(0001)-oriented hexagonal La2O3 with a hydroxylated surface carrying 10.0 OH sites per nm², O atom (bonded to C, and to La of the surface; accepting an H bond from O) of intact adsorbed acetylacetone (enol), coverage = 0.83/nm2; r²SCAN ΔSCF on r²SCAN+rVV10 geometries (remark: not checked against measurements; one of several forms of this termination; the surface is metastable, as it has a lower form; at best metastable, as a reacted form is lower; a bond of the surface opens); initial-state part of the O 1s shift (relative to O bonded to C in gaseous Hacac): -1.47 eV
OH-terminated m-HfO2(-111) (terminal OH: 2.3 nm⁻², bridging OH: 2.3 nm⁻²), O atom (bonded to C and Si) of intact adsorbed (3-aminopropyl)triethoxysilane, coverage = 0.76/nm2; r²SCAN ΔSCF on r²SCAN+rVV10 geometries (remark: not checked against measurements; partly dissociated, with a bond stretched by over 18%; a bond of the surface opens); initial-state part of the O 1s shift (relative to O bonded to C and Si in gaseous APTES): 0.37 eV
α-cristobalite SiO2(101) surface with 4.9 single silanol groups per nm², O atom (in C10H10O3Y; bonded to 2 O) of the adsorbed product of the step O-Y(C5H5)2* + O3 → O-Y(C5H5)(C5H5O3)* (earlier: YCp3 binds at O-H and loses Cp as CpH), coverage = 0.61/nm2; r²SCAN ΔSCF on r²SCAN+rVV10 geometries (remark: not checked against measurements; the product may have lower forms); initial-state part of the O 1s shift (relative to O bonded to 2 O in gaseous O3): -4.93 eV
F-covered AlN(0001) (3 F per 4 topmost Al), O atom (bonded to C) of intact adsorbed CO, coverage = 1.00/nm2; r²SCAN ΔSCF on r²SCAN+rVV10 geometries (remark: not checked against measurements; the slab has an unscreened polarization field; a bond of the surface opens); O 1s CLS in the initial-state approximation, relative to O bonded to C in isolated CO molecules: 1.50 eV
SiO2 film on the Si(001) substrate in model 3, O atom (bonded to 2 Si at 1.62 to 1.64 Å with an angle of 144°; 4.1 Å from the defect's centre; 0.6 Å into the amorphous SiO2 from the interface) at a Si vacancy with added H (charge 0; spin moment 1 μB; 3.0 Å into the Si from the interface) in a stack; PBEsol ΔSCF on HSE06 geometries (remark: atoms' shifts narrowly missed their lab check; one small model of the interface; atoms move off their sites); initial-state part of the defect-induced O 1s BE shift (same atom, with vs. without the defect): 0.07 eV; final-state contribution to the O 1s core-level shift relative to the same atom without the defect: -0.05 eV
HfZrO4 (space group Pc), La on Hf's site next to Y on Hf's site, polar orthorhombic phase, Hf and Zr in alternate (001) planes, charge 0, atom: O with 1 O at 1.49 Å, 1 Zr at 2.15 Å, 1 Y at 2.25 Å and 1 La at 2.49 Å, 2.3 Å from the defect; r²SCAN ΔSCF (remark: such values missed their lab check); initial-state term of ΔE_B(O 1s) (defective minus perfect crystal, same site): 3.03 eV
pristine p(2×2)-reconstructed Ge(100) with buckled dimers, O atom (bonded to O, and to Ge of the surface; one of 2 alike) of intact adsorbed O3, coverage = 0.78/nm2; r²SCAN ΔSCF on r²SCAN+rVV10 geometries (remark: not checked against measurements; at best metastable, as a reacted form is lower); O 1s BE shift due to initial-state effects (reference: O attached to one O in an isolated O3 molecule): -2.02 eV